Formula; Case; Method; Remark; Initial-state ΔBE(Ga 1s) vs. the Ga mean in the defect-free film [eV]; ΔEB(Ga 1s, initial state) with respect to the same site in the defect-free cell [eV]
amorphous In-Ga-Zn-O (In:Ga:Zn = 1:4:1); "Ga atom (bonded to 4 O; 3.90 Å from the defect) at interstitial H (charge -1; as a hydroxyl; nearest metals Ga at 2.5 Å, Ga at 2.6 Å, In at 2.8 Å, Ga at 2.8 Å and Ga at 3.6 Å)"; DFT (r2SCAN); "not checked against measurements; a learned potential made the glass; metals trap two of the electrons, and in HSE06 such forms are almost never as stable as charge +1; without the cell's charged background, about 0.2 eV higher per unit of positive charge; with the core hole its sign may differ"; -0.28; -0.13
a-Ga-Zn-O (cation ratio Ga:Zn = 2:1); "Ga atom (bonded to 4 O; 2.13 Å from the defect) at an O vacancy holding one H (charge +1; as H on metal; the missing O was bonded to 2 Ga and 1 Zn; nearest metals Ga at 1.6 Å, Zn at 1.9 Å, Ga at 2.1 Å, Zn at 3.4 Å and Zn at 3.7 Å)"; DFT (r2SCAN); "not checked against measurements; a learned potential made the glass; without the cell's charged background, about 0.2 eV higher per unit of positive charge; with the core hole its sign may differ"; -0.22; 0.08
a-Ga-Zn-O (cation ratio Ga:Zn = 5:1); "Ga atom (bonded to 4 O; to 5 O without the defect; 3.84 Å from the defect) at an O vacancy (charge +2; the missing O was bonded to 3 Ga; nearest metals Ga at 2.0 Å, Ga at 2.2 Å, Ga at 2.2 Å, Ga at 3.1 Å and Ga at 3.6 Å)"; DFT (r2SCAN); "not checked against measurements; a learned potential made the glass; without the cell's charged background, about 0.2 eV higher per unit of positive charge; with the core hole its sign may differ"; 0.52; 0.78
amorphous In-Ga-Zn-O (In:Ga:Zn = 2:3:1); "Ga atom (bonded to 4 O; to 5 O without the defect; 3.53 Å from the defect) at interstitial H (charge -1; as a hydroxyl; nearest metals In at 2.6 Å, Ga at 2.8 Å, In at 2.9 Å, Ga at 3.0 Å and In at 3.1 Å)"; DFT (r2SCAN); "not checked against measurements; a learned potential made the glass; metals trap two of the electrons, and in HSE06 such forms are almost never as stable as charge +1; includes a lasting rearrangement of the glass; without the cell's charged background, about 0.2 eV higher per unit of positive charge; with the core hole its sign may differ"; 0.28; 0.16
a-In-Ga-O (cation ratio In:Ga = 1:5); "Ga atom (bonded to 4 O and 1 H; to 5 O without the defect; 1.85 Å from the defect) at an O vacancy holding two H (charge 0; as two H on metals; the missing O was bonded to 3 Ga; nearest metals Ga at 1.9 Å, Ga at 1.9 Å, Ga at 2.1 Å, Ga at 3.1 Å and Ga at 3.6 Å)"; DFT (r2SCAN); "not checked against measurements; a learned potential made the glass; with the core hole its sign may differ"; 0.50; 0.36
a-In-Ga-O (cation ratio In:Ga = 1:1); "Ga atom (bonded to 4 O; 3.89 Å from the defect) at an O vacancy holding two H (charge +2; as one H on metal and a hydroxyl; the missing O was bonded to 3 In and 1 Ga; nearest metals In at 2.0 Å, In at 2.2 Å, Ga at 2.4 Å, In at 2.8 Å and In at 3.8 Å)"; DFT (r2SCAN); "not checked against measurements; a learned potential made the glass; without the cell's charged background, about 0.2 eV higher per unit of positive charge; with the core hole its sign may differ"; -0.06; -0.02
amorphous Ga2O3; "Ga atom (neighbours O at 1.89, 1.92, 1.93 and 2.17 Å; H at 1.59 Å; nearest metal Ga at 2.93 Å; 1.59 Å from the defect) at an O vacancy holding one H (charge -1; as H on metal; the missing O was bonded to 3 Ga; nearest metals Ga at 1.4 Å, Ga at 1.5 Å, Ga at 2.6 Å, Ga at 2.8 Å and Ga at 3.4 Å)"; DFT (r2SCAN); "not checked against measurements; a learned potential made the glass; the structure isn't a minimum in HSE06; metals trap two of the electrons; without the cell's charged background, about 0.2 eV higher per unit of positive charge; with the core hole its sign may differ"; -0.01; -0.53